1. SiH₃OC(CH₃)(CHC(CH₃)(O)) surface species on Mo(111): rev-vdW-DF2 (remark: this method missed its lab check on binding energies; a lower, chelated state may have been missed) harmonic Gibbs free energy of adsorption at 10 Pa and 200 °C -2.33 eV, harmonic Gibbs free energy of adsorption at 10 Pa and 300 °C -2.01 eV, harmonic Gibbs free energy of adsorption at 10 Pa and 400 °C -1.70 eV